five-coordinate site of α-AlF3(01-12), reaction Al* + en(g) → Al(en)* (en = ethylenediamine) at a top Al atom (originally bonded to 5 F), A = 1.92 nm² per surface cell by ωB97M-V//r2SCAN+rVV10 (remark: not checked against measurements) => reaction energy of the ligand's uptake -3.28 eV
fluorinated beta-Ga2O3(010), 11.6 F/nm², reaction Ga* + F* + Sn(acac)2(g) → Ga(acac)* + SnF(acac)(g) at a top Ga atom (originally bonded to 3 F and 2 O), A = 1.37 nm² per surface cell by r2SCAN+rVV10 (remark: not checked against measurements; the surface is metastable, as it has a lower form) => reaction energy of the ligand's uptake -1.29 eV
YF3(010), reaction YH* + F* + H2(g) → YH2* + HF(g) at a top Y atom (originally bonded to 8 F), A = 1.66 nm² per surface cell by r2SCAN+rVV10 (remark: not checked against measurements) => reaction energy of the ligand's uptake 2.46 eV
β-ZrF4 (100) facet, reaction ZrH2* + F* + SiH4(g) → ZrH3* + SiH3F(g) at a top Zr atom (originally bonded to 6 F), A = 1.54 nm² per surface cell by RPBE//r2SCAN+rVV10 (remark: not checked against measurements) => reaction energy of the ligand's uptake 1.21 eV
fluorinated α-Al2O3(0001), with 15.3 F per nm², reaction AlBr* + F* + HBr(g) → AlBr2* + HF(g) at a top Al atom (originally bonded to 3 O and 3 F), 1.37 nm² cell by RPBE//r2SCAN+rVV10 (remark: not checked against measurements; a state may be metastable) => reaction energy of the ligand's uptake 2.00 eV
MnCl2(10-14), reaction Mn* + Cl* + Hhfac(g) → Mn(hfac)* + HCl(g) at a top Mn atom (originally bonded to 5 Cl), A = 1.58 nm² per surface cell by r2SCAN+rVV10 (remark: not checked against measurements) => reaction energy of the ligand's uptake 0.27 eV
(0001) surface of cobalt with one adatom, reaction Co* + Htfac(g) → Co(tfac)* + 0.5 H2(g) (tfac = trifluoroacetylacetonate) at the added Co atom (originally bonded to 3 Co), A = 1.31 nm² per surface cell by r2SCAN+rVV10 (remark: not checked against measurements) => reaction energy of the ligand's uptake -1.99 eV
amorphous-state HfF4, reaction Hf* + F* + Ga(NMe2)3(g) → Hf(NMe2)* + GaF(NMe2)2(g) at a top Hf atom (originally bonded to 6 F), A = 1.39 nm² per surface cell by rev-vdW-DF2//r2SCAN+rVV10 (remark: not checked against measurements; one site of one small amorphous model) => reaction energy of the ligand's uptake 0.08 eV
pristine monoclinic ZrO2(-111), reaction Zr(CF3COO)* + CF3COOH(g) → Zr(CF3COO)2* + H* (on O) at a top Zr atom (originally bonded to 6 O), A = 1.33 nm² per surface cell by r2SCAN+rVV10 (remark: not checked against measurements; a state may be metastable) => reaction energy of the ligand's uptake -2.23 eV
CaF2(111), reaction Ca* + F* + HCl(g) → CaCl* + HF(g) at a top Ca atom (originally bonded to 7 F), A = 1.52 nm² per surface cell by r2SCAN+rVV10 (remark: not checked against measurements) => reaction energy of the ligand's uptake -0.19 eV
AlN(0001), with three F for every four top Al atoms, reaction Al* + F* + Sn(acac)2(g) → Al(acac)* + SnF(acac)(g) at a top Al atom (originally bonded to 3 N and 3 F), A = 1.33 nm² per surface cell by ωB97M-V//r2SCAN+rVV10 (remark: not checked against measurements; the polar slab has an unscreened field) => reaction energy of the ligand's uptake -2.35 eV
bare hexagonal La2O3(0001), reaction La(hfac)2* + Hhfac(g) → La(hfac)3* + H* (on O) at a top La atom (originally bonded to 6 O), 1.20 nm² cell by RPBE//r2SCAN+rVV10 (remark: not checked against measurements; a state may be metastable; crowded by its periodic images) => reaction energy of the ligand's uptake 0.13 eV